First-principles data

Formula & Space group & Case & Functional & Remark & Result \\
\hline
trigonal BiCu$_2$In$_5$Ni$_2$ & P3m1 & at the lattice parameters of Ni$_2$Ag$_2$In$_5$Bi & HSE06 & - & density of states within about 0.2 eV of the Fermi level 0.378 states/eV per atom \\
KNiCl3 & Pm-3m & - & LAK & not the ground state; doubtful & density of states within about 0.2 eV of the Fermi level 0.334 states/eV per atom \\
monoclinic Al$_5$As$_2$N$_3$ & Cm & - & r2SCAN+D3(BJ) & - & density of states within about 0.2 eV of the Fermi level 0.031 states/eV per atom \\
tetragonal FeHfRuTi & P4mm & - & TM & - & density of states within about 0.2 eV of the Fermi level 0.278 states/eV per atom \\
SrHg2Sn2 & P21/m & - & LDA & - & density of states within about 0.2 eV of the Fermi level 0.232 states/eV per atom \\
TiHg & P4/nmm & - & AM05 & - & density of states within about 0.2 eV of the Fermi level 1.126 states/eV per atom; mean Fermi velocity 2.765 10⁵ m/s; spin polarisation near the Fermi level 14.31 %; largest spin moment on one atom 0.235 μB \\
rhombohedral CuO$_2$ & R$\bar{3}$m & - & r2SCAN+D3(BJ) & - & density of states within about 0.2 eV of the Fermi level 0.891 states/eV per atom; mean Fermi velocity 2.261 10⁵ m/s \\
Pb3HgS4 & P4/mmm & - & r2SCAN & - & density of states within about 0.2 eV of the Fermi level 0.060 states/eV per atom \\
orthorhombic Mg$_4$Sn$_3$ & Immm & shear strain of +5.4% between the [100] and [010] directions & r2SCAN+SOC & - & density of states within about 0.2 eV of the Fermi level 0.369 states/eV per atom \\
orthorhombic In$_2$NZn & Cmcm & - & N12 & - & density of states within about 0.2 eV of the Fermi level 0.216 states/eV per atom \\
PtTa2Te6 & C2/m & at 2 GPa & LDA & - & density of states within about 0.2 eV of the Fermi level 0.418 states/eV per atom \\
monoclinic Cl$_3$OW & C2/m & - & r2SCAN+rVV10 & doubtful: the average over energy may be far from the value at the Fermi level itself, and can even change the other way & density of states within about 0.2 eV of the Fermi level 0.914 states/eV per atom \\